The reaction RuCp2 → C10H9Ru* + H* (by C-H scission, with the H going to the surface's N; RuCp2 = bis(cyclopentadienyl)ruthenium) at a full inhibitor layer of acetic acid (bound by AcOH → C2H3O2* + ½ H2; 5.6 per nm²) on bare TiN(100) (1.78 nm² cell, gas at 10 Pa) was studied in transition-state theory on rev-vdW-DF2//r2SCAN+rVV10 (remark: not checked against measurements; a higher saddle may lie on the way; a product has no bond to the surface, and might desorb; with estimated vibrations), where its log10 of the reverse rate constant in s⁻¹ (250 °C) equals 6.0.

The reaction MoCl5 → MoCl4* + Cl* at a full inhibitor layer of aniline (bound by aniline → C6H6N* + ½ H2; 2.0 per nm²) on bare W(110) surface (1.48 nm² cell, gas at 10 Pa) was studied in transition-state theory on r2SCAN+rVV10 (remark: not checked against measurements; an unconfirmed saddle; other bonds change too; with estimated vibrations), where its log10 of the reverse rate constant in s⁻¹ (400 °C) equals 10.7 and its log10 of the reaction probability per collision (400 °C) equals 0.0.

The reaction Hf(NMe2)4 → C8H23HfN4* + H* (by C-H scission; Hf(NMe2)4 = tetrakis(dimethylamido)hafnium) at a full inhibitor layer of acetic acid (bound by AcOH → C2H3O2* + ½ H2; 7.6 per nm²) on bare Ru(0001) surface (1.57 nm² cell, gas at 10 Pa) was studied in transition-state theory on rev-vdW-DF2//r2SCAN+rVV10 (remark: not checked against measurements; a higher saddle may lie on the way; a product has no bond to the surface, and might desorb; the inhibitors move aside, over an unknown barrier; with estimated vibrations), where its log10 of the reverse rate constant in s⁻¹ (250 °C) equals 0.0.

Within transition-state theory on r2SCAN+rVV10, the reaction C6H4N3* + H2 → benzotriazole + H* at a full inhibitor layer of benzotriazole (bound by benzotriazole + OH* → C6H4N3* + H2O; 3.6 per nm²) on amorphous Al2O3 with 7.2×10¹⁴ OH/cm² (1.11 nm² cell, gas at 10 Pa) (remark: this method missed its lab check on layers' densities and losses; one patch of a glass that a learned potential made; other bonds change too; the slab has a lower form) is found to have a log10 of the reverse rate constant in s⁻¹ (250 °C) of 4.7, a Arrhenius activation energy of desorption of the gaseous product (250 °C) of 1.34 eV, a log10 of the prefactor of desorption of the gaseous product in s⁻¹ (250 °C) of 18.1, a log10 of the rate constant of desorption of the gaseous product in s⁻¹ (250 °C) of 5.2 and a log10 of the reaction probability per collision (250 °C) of -17.3.